| Compound | Case | Theory | ⁹Be isotropic hyperfine interaction constant a [MHz] | ⁹Be anisotropic hyperfine parameter b (A∥ = a + 2b) [MHz] | e²qQ/h (⁹Be) [MHz] | η_EFG | Voronoi spin population of the atom [electrons] | PAW-sphere s spin population of the atom [electrons] |
|---|---|---|---|---|---|---|---|---|
| 2H-AlN | beryllium–calcium complex (Be_Al–Ca_Al), charge -1, spin 1/2, about C1 symmetry, nucleus: Be with 4 N at 1.79 to 1.82 Å, part of the defect, 1.79 Å from the atom with the most spin | HSE | 4.64 | -0.98 | 0.35 | 0.37 | -0.008 | -0.003 |